r2SCAN run on Cr₃Sn₂Se₆ (C2/m, No. 12) finished: nearest neighbours (Cr–Se) = 2.57 Å, nearest neighbours (Sn–Se) = 2.91 Å
r²SCAN+rVV10 run on AuSbO4 (Cmmm) finished: nearest neighbours (Sb–O) = 1.98 Å, nearest neighbours (Au–O) = 1.99 Å
r2SCAN run on ScZrTi₂N₄ (P2/m, No. 10) finished: nearest neighbours (Ti–N) = 2.15 Å, nearest neighbours (Sc–N) = 2.22 Å, nearest neighbours (Zr–N) = 2.24 Å
r²SCAN+U run on BaLuCo4O7 (Pna21) finished: nearest neighbours (Co–O) = 1.84 Å, nearest neighbours (Lu–O) = 2.19 Å, nearest neighbours (Ba–O) = 2.77 Å
r2SCAN run on Mn₂NbGa (P4/mmm, No. 123) finished: nearest neighbours (Mn–Ga) = 2.70 Å, nearest neighbours (Mn–Nb) = 2.73 Å
r²SCAN+rVV10 run on Cs₂Ce₂TiS₆ (C2/m, No. 12) finished: nearest neighbours (Ti–S) = 2.49 Å, nearest neighbours (Ce–S) = 2.82 Å, nearest neighbours (Cs–S) = 3.44 Å
r2SCAN run on Ag₂MgPdF₆ (C2/m, No. 12) finished: nearest neighbours (Mg–F) = 1.93 Å, nearest neighbours (Pd–F) = 1.97 Å, nearest neighbours (Ag–F) = 2.29 Å
r2SCAN run on ScNiRh₂B (P4/mmm, No. 123) finished: nearest neighbours (Ni–B) = 1.93 Å, nearest neighbours (Rh–B) = 2.05 Å, nearest neighbours (Sc–Rh) = 2.81 Å
r2SCAN run on Cs₂Ca₂Si₃O₉ (Pc, No. 7) finished: nearest neighbours (Si–O) = 1.60 Å, nearest neighbours (Ca–O) = 2.19 Å, nearest neighbours (Cs–O) = 2.93 Å
r2SCAN run on SrPtCuIn₅ (Imm2, No. 44) finished: nearest neighbours (Cu–In) = 2.59 Å, nearest neighbours (Pt–In) = 2.66 Å, nearest neighbours (Sr–Pt) = 3.48 Å
r2SCAN run on Rh₂PdPt₉ (P4/mmm, No. 123) finished: nearest neighbours (Rh–Pt) = 2.75 Å, nearest neighbours (Pt–Pt) = 2.76 Å, nearest neighbours (Pd–Pt) = 2.77 Å
r2SCAN run on VPd₂Au₅ (Pbam, No. 55) finished: nearest neighbours (Pd–Au) = 2.79 Å, nearest neighbours (V–Au) = 2.80 Å
r2SCAN run on KGdW₂O₈ (C2/c, No. 15) finished: nearest neighbours (W–O) = 1.78 Å, nearest neighbours (Gd–O) = 2.34 Å, nearest neighbours (K–O) = 2.66 Å
r²SCAN+U run on NiGaAlO₄ (Imma, No. 74) finished: nearest neighbours (Ga–O) = 1.85 Å, nearest neighbours (Al–O) = 1.88 Å, nearest neighbours (Ni–O) = 2.02 Å
r²SCAN+rVV10 run on C₁₃H₁₁ClCuN₃ (Cmc2₁, No. 36) finished: nearest neighbours (N–H) = 1.01 Å, nearest neighbours (C–H) = 1.09 Å, nearest neighbours (C–C) = 1.36 Å, nearest neighbours (C–N) = 1.36 Å, nearest neighbours (Cu–N) = 1.87 Å, nearest neighbours (Cu–Cl) = 2.10 Å
r²SCAN+U+rVV10 run on K₂LiVBr₆ (C2/m, No. 12) finished: nearest neighbours (V–Br) = 2.54 Å, nearest neighbours (Li–Br) = 2.64 Å, nearest neighbours (K–Br) = 3.29 Å